RhAc4H12 in Im-3m, #229 was studied in DFT (r2SCAN), where its formation energy per atom equals -0.5 eV atom⁻¹.
Cs2PtC18H18Cl6 in P-3m1, #164 was studied in r2SCAN+rVV10, where its modulus of rigidity equals 31 GPa and its elastic modulus equals 76 GPa.
Within r2SCAN+U, Mo3ZnCdO8 in P63mc, #186 is found to have a magnetization M of 0.0 Bohr magnetons per atom.
Within vdW-DF-cx, ScBr2F in Immm, #71 is found to have a mass per unit volume of 3.74 g/cm³ and an energy above the lowest-energy combination of other phases of 10 meV per atom.
The (010) surface of RuIr2ZnGa2Ge2 in Pnn2 was studied in DFT (PBEsol), where its γ_surf equals 1.9 J/m2.
Within DFT (r2SCAN), the (11-23) surface of GaAl4As5 in R3m is found to have a γ_surf of 1.0 J/m2.
Within DFT (PBEsol), the Tc2Zr2C3 (201) surface in C2/m, #12 is found to have a γ_surf of 2.4 J/m2.
Within AMSET without the carriers' screening of phonons (r2SCAN's bands fitted to HSE06's, with spin-orbit coupling), BiSbSe4 in Cm, #8 (temperature: 600, bands: hse06, carriers: electrons, doping: 19) is found to have an n-type carrier mobility at 600 K computed with AMSET of 19 cm² V⁻¹ s⁻¹, an AMSET-calculated n-type mobility at 600 K along the axis with the second-highest mobility of 13 cm² V⁻¹ s⁻¹, a POP share of the total electron scattering rate at 600 K (pure crystal) of 93 %, an electron POP scattering rate at 600 K (undoped crystal) of 168.0 per ps, a μe (n = 10¹⁹ cm⁻³, 600 K, AMSET) of 19 cm² V⁻¹ s⁻¹ and an electron conductivity σn at 600 K (10¹⁹ electrons/cm³, AMSET) of 30 S/cm.
Within DD-r2SCANH with spin-orbit coupling, SnIn3MgP5 in P1, #1 is found to have a smallest vertical gap relative to the band gap Eg, both from DD-r2SCANH of 0.00 eV.
Ga2MgSiAs4 in I-42m, #121 was studied in DD-RSH-CAM with spin-orbit coupling, where its theoretical band gap equals 1.7 eV.
TaTlO3 in P41212, #92 was studied in DFT (r2SCAN), where its atomic volume equals 15 A^3/atom.
Within DFT (r2SCAN), the MnMo2B2 (100) surface in P4/mbm, #127 is found to have a γ_surf of 3.2 J/m2.
Within DFT (r2SCAN), L12 TiPt3 in Pm-3m is found to have a formation energy per atom of -0.9 eV atom⁻¹.
Within DFT (r2SCAN), YBiGaSbO7 in Ima2 is found to have an atomic volume of 13 A^3/atom.
Rb3LuGe2O7 in P63/mmc was studied in r2SCANh, of the electrons alone, at long wavelengths, where its birefringence Δn equals 0.006 and its refractive index (RI) equals 1.683.
Within DFT (r2SCAN), Ti6AlN4 in P63/mmc, #194 is found to have a formation energy per atom of -1.5 eV atom⁻¹.